First-principles data

compound  space group  case  method  remark  result
ordered CaI1.5Br0.5  P-3m1  -  DFT-PBEsol  -  elastic stiffness constant C44 7.22 GPa
Ga3PAsSb  P3m1  -  DFT-PBEsol  -  elastic stiffness constant C44 34.50 GPa; polycrystalline Poisson's ratio ν (Hill average) 0.260; empirically predicted hardness HV 5.612 GPa; longitudinal wave speed cL in a polycrystal 4.741 km s⁻¹; vt (polycrystal) 2.698 km s⁻¹; Debye temperature ΘD from the average sound velocity 310.9 K
NaLiMoO4  I-4  -  PET-OMat-S (machine-learned potential)  -  elastic stiffness constant C44 12.95 GPa; polycrystalline Poisson's ratio ν (Hill average) 0.351; longitudinal wave speed cL in a polycrystal 3.940 km s⁻¹; vt (polycrystal) 1.886 km s⁻¹; Debye temperature ΘD from the average sound velocity 247.5 K
Ti8LiPdZn2  I4/mmm  -  PET-OMAD-S (machine-learned potential)  -  elastic stiffness constant C44 75.36 GPa; polycrystalline Poisson's ratio ν (Hill average) 0.351; longitudinal wave speed cL in a polycrystal 5.276 km s⁻¹; vt (polycrystal) 2.527 km s⁻¹; Debye temperature ΘD from the average sound velocity 338.2 K
Pd6AuAg  P4/mmm  lattice fixed to that of Pd6AuCu  DFT-PBEsol  -  elastic stiffness constant C44 102.9 GPa; polycrystalline Poisson's ratio ν (Hill average) 0.364; longitudinal wave speed cL in a polycrystal 4.917 km s⁻¹; vt (polycrystal) 2.271 km s⁻¹; Debye temperature ΘD from the average sound velocity 312.6 K
LiMgPtPb  F-43m  -  DFT-HSE06  -  elastic stiffness constant C44 55.15 GPa; polycrystalline Poisson's ratio ν (Hill average) 0.320; longitudinal wave speed cL in a polycrystal 3.487 km s⁻¹; vt (polycrystal) 1.796 km s⁻¹; Debye temperature ΘD from the average sound velocity 229.3 K
LaNbO4  I41/amd  -  MACE-MPA-0 (machine-learned potential)  -  elastic stiffness constant C44 22.58 GPa; polycrystalline Poisson's ratio ν (Hill average) 0.360; longitudinal wave speed cL in a polycrystal 5.445 km s⁻¹; vt (polycrystal) 2.544 km s⁻¹; Debye temperature ΘD from the average sound velocity 332.0 K
ordered Hf0.8Zr0.2Ag  P4/mmm  -  PET-OMat-S (machine-learned potential)  -  elastic stiffness constant C44 55.80 GPa; polycrystalline Poisson's ratio ν (Hill average) 0.399
AgPtCuAl5  P4mm  -  PET-OMat-S (machine-learned potential)  -  elastic stiffness constant C44 12.40 GPa; polycrystalline Poisson's ratio ν (Hill average) 0.398; longitudinal wave speed cL in a polycrystal 4.389 km s⁻¹; vt (polycrystal) 1.807 km s⁻¹; Debye temperature ΘD from the average sound velocity 245.0 K
RbVS2  R-3m  -  PET-OMat-S (machine-learned potential)  -  elastic stiffness constant C44 31.32 GPa; polycrystalline Poisson's ratio ν (Hill average) 0.342; longitudinal wave speed cL in a polycrystal 4.511 km s⁻¹; vt (polycrystal) 2.209 km s⁻¹; Debye temperature ΘD from the average sound velocity 263.5 K
LiZrRhGe  F-43m  -  vdW-DF-C09  -  elastic stiffness constant C44 102.5 GPa; polycrystalline Poisson's ratio ν (Hill average) 0.292; longitudinal wave speed cL in a polycrystal 5.619 km s⁻¹; vt (polycrystal) 3.048 km s⁻¹; Debye temperature ΘD from the average sound velocity 410.7 K
ordered Mg0.25Cd0.25Zn0.5Se  I-42m  -  MACE-MPA-0 (machine-learned potential)  -  elastic stiffness constant C44 27.50 GPa; polycrystalline Poisson's ratio ν (Hill average) 0.325; longitudinal wave speed cL in a polycrystal 3.985 km s⁻¹; vt (polycrystal) 2.030 km s⁻¹; Debye temperature ΘD from the average sound velocity 228.4 K
CsUF6  R-3  -  LDA+U  doubtful  elastic stiffness constant C44 3.05 GPa; polycrystalline Poisson's ratio ν (Hill average) 0.329; longitudinal wave speed cL in a polycrystal 2.370 km s⁻¹; vt (polycrystal) 1.196 km s⁻¹; Debye temperature ΘD from the average sound velocity 154.8 K
TiZnIn2  P4/mmm  -  SevenNet-l3i5 (machine-learned potential)  -  elastic stiffness constant C44 14.93 GPa; polycrystalline Poisson's ratio ν (Hill average) 0.407; longitudinal wave speed cL in a polycrystal 3.530 km s⁻¹; vt (polycrystal) 1.399 km s⁻¹; Debye temperature ΘD from the average sound velocity 175.3 K
In4BiSe3  I4/mmm  -  PET-MAD-S 1.6 (machine-learned potential)  -  elastic stiffness constant C44 19.77 GPa; polycrystalline Poisson's ratio ν (Hill average) 0.311; longitudinal wave speed cL in a polycrystal 3.540 km s⁻¹; vt (polycrystal) 1.853 km s⁻¹; Debye temperature ΘD from the average sound velocity 206.4 K
MnFeCo3Pt3  P4mm  -  MACE-MPA-0 (machine-learned potential)  -  elastic stiffness constant C44 118.2 GPa; polycrystalline Poisson's ratio ν (Hill average) 0.311; longitudinal wave speed cL in a polycrystal 4.881 km s⁻¹; vt (polycrystal) 2.556 km s⁻¹; Debye temperature ΘD from the average sound velocity 358.3 K
AgCd6Sn  P4/mmm  -  PET-MAD-S 1.6 (machine-learned potential)  -  elastic stiffness constant C44 3.32 GPa; polycrystalline Poisson's ratio ν (Hill average) 0.432
calcium zinc oxysulfide  P6_3mc  -  MACE-MPA-0 (machine-learned potential)  -  elastic stiffness constant C44 34.08 GPa; polycrystalline Poisson's ratio ν (Hill average) 0.290; longitudinal wave speed cL in a polycrystal 5.677 km s⁻¹; vt (polycrystal) 3.088 km s⁻¹; Debye temperature ΘD from the average sound velocity 393.7 K
SrPbBi2  P4/mmm  -  PET-OMAD-S (machine-learned potential)  -  elastic stiffness constant C44 21.51 GPa; polycrystalline Poisson's ratio ν (Hill average) 0.337; longitudinal wave speed cL in a polycrystal 2.546 km s⁻¹; vt (polycrystal) 1.262 km s⁻¹; Debye temperature ΘD from the average sound velocity 134.4 K
Ru9Ni  P-6m2  -  GFN1-xTB (tight binding)  -  elastic stiffness constant C44 41.15 GPa; polycrystalline Poisson's ratio ν (Hill average) 0.300; longitudinal wave speed cL in a polycrystal 4.973 km s⁻¹; vt (polycrystal) 2.656 km s⁻¹; Debye temperature ΘD from the average sound velocity 366.7 K
TiV5Cr2  I4/mmm  -  DFT-PBEsol  -  elastic stiffness constant C44 21.93 GPa; longitudinal wave speed cL in a polycrystal 6.146 km s⁻¹; vt (polycrystal) 2.377 km s⁻¹; Debye temperature ΘD from the average sound velocity 343.3 K
Zr2FeAl3  P63/mmc  -  DFT-r2SCAN  not the ground state; doubtful  elastic stiffness constant C44 86.55 GPa; max. atomic spin moment ms 2.433 Bohr magnetons; polycrystalline Poisson's ratio ν (Hill average) 0.212; longitudinal wave speed cL in a polycrystal 6.742 km s⁻¹; vt (polycrystal) 4.076 km s⁻¹; Debye temperature ΘD from the average sound velocity 522.5 K
LiHfRhPb  F-43m  -  rVV10  -  elastic stiffness constant C44 65.97 GPa; polycrystalline Poisson's ratio ν (Hill average) 0.316; longitudinal wave speed cL in a polycrystal 3.909 km s⁻¹; vt (polycrystal) 2.028 km s⁻¹; Debye temperature ΘD from the average sound velocity 258.6 K
Fe3PtSi4  R3  -  PET-OMat-S (machine-learned potential)  -  elastic stiffness constant C44 81.22 GPa; polycrystalline Poisson's ratio ν (Hill average) 0.296; longitudinal wave speed cL in a polycrystal 6.070 km s⁻¹; vt (polycrystal) 3.268 km s⁻¹; Debye temperature ΘD from the average sound velocity 476.3 K
Ca2Ir4ZnGa3  P-4m2  -  PET-OMAD-S (machine-learned potential)  -  elastic stiffness constant C44 33.56 GPa; polycrystalline Poisson's ratio ν (Hill average) 0.381; longitudinal wave speed cL in a polycrystal 4.038 km s⁻¹; vt (polycrystal) 1.770 km s⁻¹; Debye temperature ΘD from the average sound velocity 228.0 K
magnesium antimonate  P-31m  -  MACE-MPA-0 (machine-learned potential)  -  elastic stiffness constant C44 39.95 GPa; polycrystalline Poisson's ratio ν (Hill average) 0.278; longitudinal wave speed cL in a polycrystal 5.827 km s⁻¹; vt (polycrystal) 3.233 km s⁻¹; Debye temperature ΘD from the average sound velocity 466.1 K
HfNbCSb  P-3m1  -  PET-OMAD-S (machine-learned potential)  -  elastic stiffness constant C44 109.0 GPa; polycrystalline Poisson's ratio ν (Hill average) 0.283; longitudinal wave speed cL in a polycrystal 5.093 km s⁻¹; vt (polycrystal) 2.799 km s⁻¹; Debye temperature ΘD from the average sound velocity 366.8 K
TiTa3CN3  P3m1  -  MACE-MPA-0 (machine-learned potential)  -  elastic stiffness constant C44 116.2 GPa; polycrystalline Poisson's ratio ν (Hill average) 0.338; longitudinal wave speed cL in a polycrystal 6.017 km s⁻¹; vt (polycrystal) 2.979 km s⁻¹; Debye temperature ΘD from the average sound velocity 452.8 K
Y2Hf3N4  P-3m1  -  PET-OMat-S (machine-learned potential)  -  elastic stiffness constant C44 99.09 GPa; polycrystalline Poisson's ratio ν (Hill average) 0.237; longitudinal wave speed cL in a polycrystal 5.730 km s⁻¹; vt (polycrystal) 3.363 km s⁻¹; Debye temperature ΘD from the average sound velocity 458.6 K
Ca2MnCl6  R-3  -  BEEF-vdW  -  elastic stiffness constant C44 3.60 GPa; max. atomic spin moment ms 4.509 Bohr magnetons; polycrystalline Poisson's ratio ν (Hill average) 0.284
Sc4Pt3In  R-3m  -  PET-OMat-S (machine-learned potential)  -  elastic stiffness constant C44 12.88 GPa; polycrystalline Poisson's ratio ν (Hill average) 0.400; longitudinal wave speed cL in a polycrystal 3.886 km s⁻¹; vt (polycrystal) 1.587 km s⁻¹; Debye temperature ΘD from the average sound velocity 200.2 K
LiBa2AgP2  P-6m2  -  SevenNet-0 (machine-learned potential)  -  elastic stiffness constant C44 17.11 GPa; polycrystalline Poisson's ratio ν (Hill average) 0.317; longitudinal wave speed cL in a polycrystal 3.945 km s⁻¹; vt (polycrystal) 2.042 km s⁻¹; Debye temperature ΘD from the average sound velocity 229.0 K